Calculated properties

Formula	Symmetry	Case	experimental value	Functional	Result
MgAuIn	F-43m	-	-	PBEsol	formation energy from the elements -0.41 eV/atom
Mg2NCl	R-3m	-	-	r2SCAN+rVV10	electron effective mass m* 0.27 m_0
Hf3S4	Pm-3m	-	-	r2SCAN	formation energy from the elements -1.54 eV/atom
CsKSnClF3	C2/m	-	-	r2SCAN+rVV10	net spin moment 0.00 μB/atom
ScZrPt2	P-3m1	-	-	PBEsol	net spin moment 0.00 μB/atom
Ho2Zr2O7	Fd-3m	-	-	r2SCAN, of the electrons alone, at long wavelengths	RI 2.098; Δn 0.000
FeRuSi	P-3m1	-	-	PBE	formation energy from the elements -0.38 eV/atom
TiNb2CN2	P-3m1	-	-	r2SCAN	formation energy from the elements -1.24 eV/atom
Zn2SiO4	I-42m	-	-	r2SCAN	ε_inf 3.03; lowest zone-center optical phonon frequency 144 cm^-1; highest phonon frequency at Γ with the non-analytical term correction 1000 cm^-1
SnCN2	Pna21	-	-	r2SCAN	formation energy from the elements 0.12 eV/atom
Zn2SnO4	Pbam	-	Zn2SnO4 (spinel, Fd-3m): density 6.393 g/cm³ (X-ray density)	r2SCAN	mass per unit volume 6.44 g/cc; energy relative to competing phases 36 meV atom⁻¹; atomization energy per atom 4.21 eV/atom
SrHg3Bi	P1	-	-	r2SCAN with spin-orbit coupling	average band spin splitting at the Fermi energy calculated with r2SCAN 125 meV
BaUO2F4	C2/m	-	-	r2SCAN	mass per unit volume 6.14 g/cc; energy relative to competing phases -14 meV atom⁻¹; atomization energy per atom 5.84 eV/atom
KPH2	Imm2	-	-	r2SCAN	calculated electronic band gap 2.38 eV
Al2Zr3Te8Cl2	P-3m1	element: Te	-	r2SCAN, with a core hole	average Te 3d5/2 binding energy (core-hole method) 572.65 eV; maximum Te 3d5/2 BE difference between sites 2.33 eV
TlFeS2	I-4m2	-	-	r2SCAN+rVV10	net spin moment 0.00 μB/atom